Simulation summary

With r2SCAN+rVV10, we obtain for a top Ni atom (originally bonded to 5 F) carrying 2 C2H5 (the surface has 2 F fewer) on NiF2(110) (lateral cell area of 1.20 nm²) (remark: electrons also move or pair) a Bader charge of the Ni atom of 0.93 e, a total Bader charge of the ligands of -0.20 e, an outward displacement of the Ni atom of 0.31 Å, a length of the Ni atom's shortest bond to the surface of 1.96 Å and a number of the Ni atom's remaining bonds to the surface of 3.